PbPd2Mn (Fm-3m), +2.4% (001) biaxial strain
functional: TM
density of states within about 0.2 eV of the Fermi energy: 0.485 states/eV per atom
Fermi velocity averaged over the Fermi surface: 6.355 10⁵ m/s
spin polarization P close to the Fermi level: -11.67 %
largest on-site spin moment: 4.000 Bohr magnetons
average in-plane normal stress (+ tensile, − compressive): 1.069 GPa

TaHfTiGe6 (P2)
functional: HSE
density of states within about 0.2 eV of the Fermi energy: 0.240 states/eV per atom

V4Mg2CN (P-3m1)
functional: mBEEF
density of states within about 0.2 eV of the Fermi energy: 0.589 states/eV per atom

Sn4Ga2Co2SrBa (Amm2), in the BaSrPt2Ga2Sn4 lattice
functional: rVV10
density of states within about 0.2 eV of the Fermi energy: 0.706 states/eV per atom

Pb2CGe (P63mc)
functional: N12
density of states within about 0.2 eV of the Fermi energy: 0.369 states/eV per atom

CdSc2Mg (Fm-3m), in the MgSc2In lattice
functional: BLYP
density of states within about 0.2 eV of the Fermi energy: 1.201 states/eV per atom
Fermi velocity averaged over the Fermi surface: 2.185 10⁵ m/s

Ir2CuZn (P4mm)
functional: optB88-vdW
density of states within about 0.2 eV of the Fermi energy: 0.742 states/eV per atom
Fermi velocity averaged over the Fermi surface: 3.461 10⁵ m/s

Ni2Nb (Immm), under biaxial strain of +3.6% in the (001) plane, other dimensions fixed
functional: GGA-PBEsol
density of states within about 0.2 eV of the Fermi energy: 0.774 states/eV per atom
Fermi velocity averaged over the Fermi surface: 3.632 10⁵ m/s
total energy per atom referenced to zero strain: 45.92 meV per atom
average in-plane normal stress (+ tensile, − compressive): 14.85 GPa